Simulation summary

According to unimolecular rate theory on CCSD(T)//PBE0-D3(BJ), gaseous SiI3OH (10 Pa in 100 Pa N2) (remark: the same calculation in ωB97M-V missed its lab check on main-group rates) has a base-10 logarithm of the total one-step unimolecular dissociation rate in s⁻¹ at 100 °C of -18.5, a base-10 logarithm of the total one-step unimolecular dissociation rate in s⁻¹ at 200 °C of -11.9, a base-10 logarithm of the total one-step unimolecular dissociation rate in s⁻¹ at 300 °C of -7.5, a base-10 logarithm of the total one-step unimolecular dissociation rate in s⁻¹ at 400 °C of -4.4 and a temperature giving a total first-order rate constant of 0.01 s⁻¹ for one-step unimolecular decomposition of 510 °C.
According to unimolecular rate theory on r2SCAN-D4//PBE0-D3(BJ), gaseous CHF3 (10 Pa in 100 Pa N2) (remark: the same calculation in ωB97M-V missed its lab check on main-group rates) has a base-10 logarithm of the total one-step unimolecular dissociation rate in s⁻¹ at 100 °C of -25.7, a base-10 logarithm of the total one-step unimolecular dissociation rate in s⁻¹ at 200 °C of -17.6, a base-10 logarithm of the total one-step unimolecular dissociation rate in s⁻¹ at 300 °C of -12.3, a base-10 logarithm of the total one-step unimolecular dissociation rate in s⁻¹ at 400 °C of -8.7 and a temperature giving a total first-order rate constant of 0.01 s⁻¹ for one-step unimolecular decomposition of 735 °C.
According to unimolecular rate theory on PBE0-D3(BJ), gaseous Al(CH3O)Cl2 (10 Pa in 100 Pa N2) (remark: the same calculation in ωB97M-V missed its lab check on main-group rates) has a base-10 logarithm of the total one-step unimolecular dissociation rate in s⁻¹ at 100 °C of -13.2, a base-10 logarithm of the total one-step unimolecular dissociation rate in s⁻¹ at 200 °C of -7.4, a base-10 logarithm of the total one-step unimolecular dissociation rate in s⁻¹ at 300 °C of -3.8, a base-10 logarithm of the total one-step unimolecular dissociation rate in s⁻¹ at 400 °C of -1.3 and a temperature giving a total first-order rate constant of 0.01 s⁻¹ for one-step unimolecular decomposition of 370 °C.
At the unimolecular rate theory on ωB97M-V//PBE0-D3(BJ) level, gaseous Al(C2H5)Br2 (10 Pa in 100 Pa N2) (remark: this method missed its lab check on main-group rates) shows a base-10 logarithm of the total one-step unimolecular dissociation rate in s⁻¹ at 100 °C of -9.3, a base-10 logarithm of the total one-step unimolecular dissociation rate in s⁻¹ at 200 °C of -4.6, a base-10 logarithm of the total one-step unimolecular dissociation rate in s⁻¹ at 300 °C of -1.6, a base-10 logarithm of the total one-step unimolecular dissociation rate in s⁻¹ at 400 °C of 0.5 and a temperature giving a total first-order rate constant of 0.01 s⁻¹ for one-step unimolecular decomposition of 285 °C.
At the unimolecular rate theory on ωB97M(2)//PBE0-D3(BJ) level, gaseous Al(acac)(CH3)2 (10 Pa in 100 Pa of N2, acac: acetylacetonate) (remark: the same calculation in ωB97M-V missed its lab check on main-group rates) shows a base-10 logarithm of the total one-step unimolecular dissociation rate in s⁻¹ at 100 °C of -20.0, a base-10 logarithm of the total one-step unimolecular dissociation rate in s⁻¹ at 200 °C of -13.1, a base-10 logarithm of the total one-step unimolecular dissociation rate in s⁻¹ at 300 °C of -8.6, a base-10 logarithm of the total one-step unimolecular dissociation rate in s⁻¹ at 400 °C of -5.4 and a temperature giving a total first-order rate constant of 0.01 s⁻¹ for one-step unimolecular decomposition of 545 °C.
At the unimolecular rate theory on CCSD(T)//PBE0-D3(BJ) level, gaseous AlHBr2 (10 Pa in 100 Pa of N2) (remark: the same calculation in ωB97M-V missed its lab check on main-group rates) shows a base-10 logarithm of the total one-step unimolecular dissociation rate in s⁻¹ at 100 °C of -25.5, a base-10 logarithm of the total one-step unimolecular dissociation rate in s⁻¹ at 200 °C of -17.7, a base-10 logarithm of the total one-step unimolecular dissociation rate in s⁻¹ at 300 °C of -12.6, a base-10 logarithm of the total one-step unimolecular dissociation rate in s⁻¹ at 400 °C of -9.1 and a temperature giving a total first-order rate constant of 0.01 s⁻¹ for one-step unimolecular decomposition of 790 °C.
According to unimolecular rate theory on PBE0-D3(BJ), gaseous AlH(CH3)Cl (10 Pa in 100 Pa N2) (remark: the same calculation in ωB97M-V missed its lab check on main-group rates) has a base-10 logarithm of the total one-step unimolecular dissociation rate in s⁻¹ at 100 °C of -26.1, a base-10 logarithm of the total one-step unimolecular dissociation rate in s⁻¹ at 200 °C of -17.8, a base-10 logarithm of the total one-step unimolecular dissociation rate in s⁻¹ at 300 °C of -12.3, a base-10 logarithm of the total one-step unimolecular dissociation rate in s⁻¹ at 400 °C of -8.4 and a temperature giving a total first-order rate constant of 0.01 s⁻¹ for one-step unimolecular decomposition of 670 °C.
At the unimolecular rate theory on PBE0-D3(BJ) level, gaseous Al(C2H5)2F (10 Pa in 100 Pa of N2) (remark: the same calculation in ωB97M-V missed its lab check on main-group rates) shows a base-10 logarithm of the total one-step unimolecular dissociation rate in s⁻¹ at 100 °C of -7.1, a base-10 logarithm of the total one-step unimolecular dissociation rate in s⁻¹ at 200 °C of -2.9, a base-10 logarithm of the total one-step unimolecular dissociation rate in s⁻¹ at 300 °C of -0.1, a base-10 logarithm of the total one-step unimolecular dissociation rate in s⁻¹ at 400 °C of 1.8 and a temperature giving a total first-order rate constant of 0.01 s⁻¹ for one-step unimolecular decomposition of 230 °C.
According to unimolecular rate theory on PBE0-D3(BJ), gaseous SiH2Cl2 (10 Pa in 100 Pa N2) (remark: the same calculation in ωB97M-V missed its lab check on main-group rates) has a base-10 logarithm of the total one-step unimolecular dissociation rate in s⁻¹ at 100 °C of -25.6, a base-10 logarithm of the total one-step unimolecular dissociation rate in s⁻¹ at 200 °C of -17.4, a base-10 logarithm of the total one-step unimolecular dissociation rate in s⁻¹ at 300 °C of -12.1, a base-10 logarithm of the total one-step unimolecular dissociation rate in s⁻¹ at 400 °C of -8.4 and a temperature giving a total first-order rate constant of 0.01 s⁻¹ for one-step unimolecular decomposition of 715 °C.
At the unimolecular rate theory on PBE0-D3(BJ) level, gaseous CH3NC(CH3)NCO (10 Pa in 100 Pa N2) (remark: the same calculation in ωB97M-V missed its lab check on main-group rates; faster routes may be missing) shows a base-10 logarithm of the total one-step unimolecular dissociation rate in s⁻¹ at 100 °C of -11.8, a base-10 logarithm of the total one-step unimolecular dissociation rate in s⁻¹ at 200 °C of -6.3, a base-10 logarithm of the total one-step unimolecular dissociation rate in s⁻¹ at 300 °C of -2.7, a base-10 logarithm of the total one-step unimolecular dissociation rate in s⁻¹ at 400 °C of -0.2 and a temperature giving a total first-order rate constant of 0.01 s⁻¹ for one-step unimolecular decomposition of 325 °C.
At the unimolecular rate theory on ωB97M-V//PBE0-D3(BJ) level, gaseous SiI(CH3)3 (10 Pa in 100 Pa N2) (remark: this method missed its lab check on main-group rates; faster routes may be missing) shows a base-10 logarithm of the total one-step unimolecular dissociation rate in s⁻¹ at 100 °C of -27.2, a base-10 logarithm of the total one-step unimolecular dissociation rate in s⁻¹ at 200 °C of -18.6, a base-10 logarithm of the total one-step unimolecular dissociation rate in s⁻¹ at 300 °C of -12.9, a base-10 logarithm of the total one-step unimolecular dissociation rate in s⁻¹ at 400 °C of -8.9 and a temperature giving a total first-order rate constant of 0.01 s⁻¹ for one-step unimolecular decomposition of 660 °C.
According to unimolecular rate theory on PBE0-D3(BJ), gaseous Al(CH3CH(CH2)CH3)2Cp (10 Pa in 100 Pa N2) (remark: the same calculation in ωB97M-V missed its lab check on main-group rates) has a base-10 logarithm of the total one-step unimolecular dissociation rate in s⁻¹ at 100 °C of -5.3, a base-10 logarithm of the total one-step unimolecular dissociation rate in s⁻¹ at 200 °C of -1.3, a base-10 logarithm of the total one-step unimolecular dissociation rate in s⁻¹ at 300 °C of 1.3, a base-10 logarithm of the total one-step unimolecular dissociation rate in s⁻¹ at 400 °C of 3.1 and a temperature giving a total first-order rate constant of 0.01 s⁻¹ for one-step unimolecular decomposition of 180 °C.
According to unimolecular rate theory on CCSD(T)//PBE0-D3(BJ), gaseous SiH3OCH3 (10 Pa in 100 Pa of N2) (remark: the same calculation in ωB97M-V missed its lab check on main-group rates) has a base-10 logarithm of the total one-step unimolecular dissociation rate in s⁻¹ at 100 °C of -24.3, a base-10 logarithm of the total one-step unimolecular dissociation rate in s⁻¹ at 200 °C of -16.3, a base-10 logarithm of the total one-step unimolecular dissociation rate in s⁻¹ at 300 °C of -11.0, a base-10 logarithm of the total one-step unimolecular dissociation rate in s⁻¹ at 400 °C of -7.4 and a temperature giving a total first-order rate constant of 0.01 s⁻¹ for one-step unimolecular decomposition of 625 °C.
At the unimolecular rate theory on ωB97M-V//PBE0-D3(BJ) level, gaseous Ti(N(CH3)2)2Cl2 (10 Pa in 100 Pa N2) (remark: this method missed its lab check on main-group rates) shows a base-10 logarithm of the total one-step unimolecular dissociation rate in s⁻¹ at 100 °C of -10.4, a base-10 logarithm of the total one-step unimolecular dissociation rate in s⁻¹ at 200 °C of -5.5, a base-10 logarithm of the total one-step unimolecular dissociation rate in s⁻¹ at 300 °C of -2.4, a base-10 logarithm of the total one-step unimolecular dissociation rate in s⁻¹ at 400 °C of -0.1 and a temperature giving a total first-order rate constant of 0.01 s⁻¹ for one-step unimolecular decomposition of 315 °C.
According to unimolecular rate theory on ωB97M-V//PBE0-D3(BJ), gaseous AlH2Cl (10 Pa in 100 Pa N2) (remark: this method missed its lab check on main-group rates) has a base-10 logarithm of the total one-step unimolecular dissociation rate in s⁻¹ at 100 °C of -30.2, a base-10 logarithm of the total one-step unimolecular dissociation rate in s⁻¹ at 200 °C of -21.4, a base-10 logarithm of the total one-step unimolecular dissociation rate in s⁻¹ at 300 °C of -15.7 and a base-10 logarithm of the total one-step unimolecular dissociation rate in s⁻¹ at 400 °C of -11.8.
According to unimolecular rate theory on ωB97M-V//PBE0-D3(BJ), gaseous Zn(N(CH3)2)(C2H5) (10 Pa in 100 Pa of N2) (remark: this method missed its lab check on main-group rates) has a base-10 logarithm of the total one-step unimolecular dissociation rate in s⁻¹ at 100 °C of -12.0, a base-10 logarithm of the total one-step unimolecular dissociation rate in s⁻¹ at 200 °C of -6.8, a base-10 logarithm of the total one-step unimolecular dissociation rate in s⁻¹ at 300 °C of -3.3, a base-10 logarithm of the total one-step unimolecular dissociation rate in s⁻¹ at 400 °C of -0.9 and a temperature giving a total first-order rate constant of 0.01 s⁻¹ for one-step unimolecular decomposition of 350 °C.
According to unimolecular rate theory on r2SCAN-D4//PBE0-D3(BJ), gaseous Al(CH3CH(CH2)CH3)2(Me-amd) (10 Pa in 100 Pa of N2, Me-amd: N,N'-dimethylacetamidinate) (remark: the same calculation in ωB97M-V missed its lab check on main-group rates; faster routes may be missing) has a base-10 logarithm of the total one-step unimolecular dissociation rate in s⁻¹ at 100 °C of -15.4, a base-10 logarithm of the total one-step unimolecular dissociation rate in s⁻¹ at 200 °C of -9.3, a base-10 logarithm of the total one-step unimolecular dissociation rate in s⁻¹ at 300 °C of -5.2, a base-10 logarithm of the total one-step unimolecular dissociation rate in s⁻¹ at 400 °C of -1.7 and a temperature giving a total first-order rate constant of 0.01 s⁻¹ for one-step unimolecular decomposition of 390 °C.
At the unimolecular rate theory on ωB97M(2)//PBE0-D3(BJ) level, gaseous SiF(CH3)3 (10 Pa in 100 Pa of N2) (remark: the same calculation in ωB97M-V missed its lab check on main-group rates; faster routes may be missing) shows a base-10 logarithm of the total one-step unimolecular dissociation rate in s⁻¹ at 100 °C of -34.4, a base-10 logarithm of the total one-step unimolecular dissociation rate in s⁻¹ at 200 °C of -24.2, a base-10 logarithm of the total one-step unimolecular dissociation rate in s⁻¹ at 300 °C of -17.4, a base-10 logarithm of the total one-step unimolecular dissociation rate in s⁻¹ at 400 °C of -12.3 and a temperature giving a total first-order rate constant of 0.01 s⁻¹ for one-step unimolecular decomposition of 740 °C.
At the unimolecular rate theory on PBE0-D3(BJ) level, gaseous Al(CH3CH(CH2)CH3)2(EtCp) (10 Pa in 100 Pa N2) (remark: the same calculation in ωB97M-V missed its lab check on main-group rates) shows a base-10 logarithm of the total one-step unimolecular dissociation rate in s⁻¹ at 100 °C of -5.9, a base-10 logarithm of the total one-step unimolecular dissociation rate in s⁻¹ at 200 °C of -1.8, a base-10 logarithm of the total one-step unimolecular dissociation rate in s⁻¹ at 300 °C of 0.9, a base-10 logarithm of the total one-step unimolecular dissociation rate in s⁻¹ at 400 °C of 2.7 and a temperature giving a total first-order rate constant of 0.01 s⁻¹ for one-step unimolecular decomposition of 195 °C.
At the unimolecular rate theory on PBE0-D3(BJ) level, gaseous Al(CH3CH2CH2CH2)(CH3)2 (10 Pa in 100 Pa of N2) (remark: the same calculation in ωB97M-V missed its lab check on main-group rates) shows a base-10 logarithm of the total one-step unimolecular dissociation rate in s⁻¹ at 100 °C of -3.3, a base-10 logarithm of the total one-step unimolecular dissociation rate in s⁻¹ at 200 °C of 0.2, a base-10 logarithm of the total one-step unimolecular dissociation rate in s⁻¹ at 300 °C of 2.5, a base-10 logarithm of the total one-step unimolecular dissociation rate in s⁻¹ at 400 °C of 4.1 and a temperature giving a total first-order rate constant of 0.01 s⁻¹ for one-step unimolecular decomposition of 130 °C.
At the unimolecular rate theory on PBE0-D3(BJ) level, gaseous Al(CH3CH(CH2)CH3)2(N(CH3)2) (10 Pa in 100 Pa of N2) (remark: the same calculation in ωB97M-V missed its lab check on main-group rates) shows a base-10 logarithm of the total one-step unimolecular dissociation rate in s⁻¹ at 100 °C of -5.0, a base-10 logarithm of the total one-step unimolecular dissociation rate in s⁻¹ at 200 °C of -1.1, a base-10 logarithm of the total one-step unimolecular dissociation rate in s⁻¹ at 300 °C of 1.4, a base-10 logarithm of the total one-step unimolecular dissociation rate in s⁻¹ at 400 °C of 3.2 and a temperature giving a total first-order rate constant of 0.01 s⁻¹ for one-step unimolecular decomposition of 175 °C.
At the unimolecular rate theory on ωB97M(2)//PBE0-D3(BJ) level, gaseous CH3N(CH3)CHO (10 Pa in 100 Pa of N2) (remark: the same calculation in ωB97M-V missed its lab check on main-group rates; faster routes may be missing) shows a base-10 logarithm of the total one-step unimolecular dissociation rate in s⁻¹ at 100 °C of -33.6, a base-10 logarithm of the total one-step unimolecular dissociation rate in s⁻¹ at 200 °C of -23.5, a base-10 logarithm of the total one-step unimolecular dissociation rate in s⁻¹ at 300 °C of -16.9, a base-10 logarithm of the total one-step unimolecular dissociation rate in s⁻¹ at 400 °C of -12.2 and a temperature giving a total first-order rate constant of 0.01 s⁻¹ for one-step unimolecular decomposition of 780 °C.
At the unimolecular rate theory on ωB97M-V//PBE0-D3(BJ) level, gaseous Zn(iPr-amd)(C2H5) (10 Pa in 100 Pa of N2, iPr-amd: N,N'-diisopropylacetamidinate) (remark: this method missed its lab check on main-group rates; faster routes may be missing) shows a base-10 logarithm of the total one-step unimolecular dissociation rate in s⁻¹ at 100 °C of -14.5, a base-10 logarithm of the total one-step unimolecular dissociation rate in s⁻¹ at 200 °C of -8.8, a base-10 logarithm of the total one-step unimolecular dissociation rate in s⁻¹ at 300 °C of -5.0, a base-10 logarithm of the total one-step unimolecular dissociation rate in s⁻¹ at 400 °C of -2.0 and a temperature giving a total first-order rate constant of 0.01 s⁻¹ for one-step unimolecular decomposition of 400 °C.
At the unimolecular rate theory on ωB97M(2)//PBE0-D3(BJ) level, gaseous Ta((CH3)3CN)(N(CH3)2)3 (10 Pa in 100 Pa N2) (remark: the same calculation in ωB97M-V missed its lab check on main-group rates) shows a base-10 logarithm of the total one-step unimolecular dissociation rate in s⁻¹ at 100 °C of -12.9, a base-10 logarithm of the total one-step unimolecular dissociation rate in s⁻¹ at 200 °C of -7.4, a base-10 logarithm of the total one-step unimolecular dissociation rate in s⁻¹ at 300 °C of -3.7, a base-10 logarithm of the total one-step unimolecular dissociation rate in s⁻¹ at 400 °C of -0.9 and a temperature giving a total first-order rate constant of 0.01 s⁻¹ for one-step unimolecular decomposition of 355 °C.
According to unimolecular rate theory on PBE0-D3(BJ), gaseous Al(Me-amd)(C2H5)2 (10 Pa in 100 Pa of N2, Me-amd: N,N'-dimethylacetamidinate) (remark: the same calculation in ωB97M-V missed its lab check on main-group rates) has a base-10 logarithm of the total one-step unimolecular dissociation rate in s⁻¹ at 100 °C of -15.3, a base-10 logarithm of the total one-step unimolecular dissociation rate in s⁻¹ at 200 °C of -9.3, a base-10 logarithm of the total one-step unimolecular dissociation rate in s⁻¹ at 300 °C of -5.3, a base-10 logarithm of the total one-step unimolecular dissociation rate in s⁻¹ at 400 °C of -2.5 and a temperature giving a total first-order rate constant of 0.01 s⁻¹ for one-step unimolecular decomposition of 425 °C.
According to unimolecular rate theory on r2SCAN-D4//PBE0-D3(BJ), gaseous Al(C2H5)2(MeCp) (10 Pa in 100 Pa of N2) (remark: the same calculation in ωB97M-V missed its lab check on main-group rates) has a base-10 logarithm of the total one-step unimolecular dissociation rate in s⁻¹ at 100 °C of -7.3, a base-10 logarithm of the total one-step unimolecular dissociation rate in s⁻¹ at 200 °C of -3.0, a base-10 logarithm of the total one-step unimolecular dissociation rate in s⁻¹ at 300 °C of -0.2, a base-10 logarithm of the total one-step unimolecular dissociation rate in s⁻¹ at 400 °C of 1.8 and a temperature giving a total first-order rate constant of 0.01 s⁻¹ for one-step unimolecular decomposition of 230 °C.
According to unimolecular rate theory on ωB97M-V//PBE0-D3(BJ), gaseous SiH3Cl (10 Pa in 100 Pa of N2) (remark: this method missed its lab check on main-group rates) has a base-10 logarithm of the total one-step unimolecular dissociation rate in s⁻¹ at 100 °C of -23.8, a base-10 logarithm of the total one-step unimolecular dissociation rate in s⁻¹ at 200 °C of -16.1, a base-10 logarithm of the total one-step unimolecular dissociation rate in s⁻¹ at 300 °C of -11.2, a base-10 logarithm of the total one-step unimolecular dissociation rate in s⁻¹ at 400 °C of -7.7 and a temperature giving a total first-order rate constant of 0.01 s⁻¹ for one-step unimolecular decomposition of 690 °C.
At the unimolecular rate theory on ωB97M-V//PBE0-D3(BJ) level, gaseous SiH2(CH3)2 (10 Pa in 100 Pa of N2) (remark: this method missed its lab check on main-group rates; faster routes may be missing) shows a base-10 logarithm of the total one-step unimolecular dissociation rate in s⁻¹ at 100 °C of -25.1, a base-10 logarithm of the total one-step unimolecular dissociation rate in s⁻¹ at 200 °C of -16.9, a base-10 logarithm of the total one-step unimolecular dissociation rate in s⁻¹ at 300 °C of -11.6, a base-10 logarithm of the total one-step unimolecular dissociation rate in s⁻¹ at 400 °C of -7.8 and a temperature giving a total first-order rate constant of 0.01 s⁻¹ for one-step unimolecular decomposition of 645 °C.
At the unimolecular rate theory on CCSD(T)//PBE0-D3(BJ) level, gaseous Al(C2H5)I2 (10 Pa in 100 Pa N2) (remark: the same calculation in ωB97M-V missed its lab check on main-group rates) shows a base-10 logarithm of the total one-step unimolecular dissociation rate in s⁻¹ at 100 °C of -8.9, a base-10 logarithm of the total one-step unimolecular dissociation rate in s⁻¹ at 200 °C of -4.3, a base-10 logarithm of the total one-step unimolecular dissociation rate in s⁻¹ at 300 °C of -1.3, a base-10 logarithm of the total one-step unimolecular dissociation rate in s⁻¹ at 400 °C of 0.8 and a temperature giving a total first-order rate constant of 0.01 s⁻¹ for one-step unimolecular decomposition of 275 °C.
At the unimolecular rate theory on ωB97M(2)//PBE0-D3(BJ) level, gaseous SiH3N(CH3)2 (10 Pa in 100 Pa N2) (remark: the same calculation in ωB97M-V missed its lab check on main-group rates) shows a base-10 logarithm of the total one-step unimolecular dissociation rate in s⁻¹ at 100 °C of -23.7, a base-10 logarithm of the total one-step unimolecular dissociation rate in s⁻¹ at 200 °C of -15.8, a base-10 logarithm of the total one-step unimolecular dissociation rate in s⁻¹ at 300 °C of -10.6, a base-10 logarithm of the total one-step unimolecular dissociation rate in s⁻¹ at 400 °C of -7.0 and a temperature giving a total first-order rate constant of 0.01 s⁻¹ for one-step unimolecular decomposition of 600 °C.
At the unimolecular rate theory on r2SCAN-D4//PBE0-D3(BJ) level, gaseous Al(CH3CH(CH2)CH3)2I (10 Pa in 100 Pa N2) (remark: the same calculation in ωB97M-V missed its lab check on main-group rates) shows a base-10 logarithm of the total one-step unimolecular dissociation rate in s⁻¹ at 100 °C of -0.1, a base-10 logarithm of the total one-step unimolecular dissociation rate in s⁻¹ at 200 °C of 2.7, a base-10 logarithm of the total one-step unimolecular dissociation rate in s⁻¹ at 300 °C of 4.5, a base-10 logarithm of the total one-step unimolecular dissociation rate in s⁻¹ at 400 °C of 5.8 and a temperature giving a total first-order rate constant of 0.01 s⁻¹ for one-step unimolecular decomposition of 50 °C.
According to unimolecular rate theory on PBE0-D3(BJ), gaseous cod (10 Pa in 100 Pa of N2, cod: 1,5-cyclooctadiene) (remark: the same calculation in ωB97M-V missed its lab check on main-group rates; faster routes may be missing) has a base-10 logarithm of the total one-step unimolecular dissociation rate in s⁻¹ at 100 °C of -24.8, a base-10 logarithm of the total one-step unimolecular dissociation rate in s⁻¹ at 200 °C of -16.8, a base-10 logarithm of the total one-step unimolecular dissociation rate in s⁻¹ at 300 °C of -11.6, a base-10 logarithm of the total one-step unimolecular dissociation rate in s⁻¹ at 400 °C of -7.8 and a temperature giving a total first-order rate constant of 0.01 s⁻¹ for one-step unimolecular decomposition of 620 °C.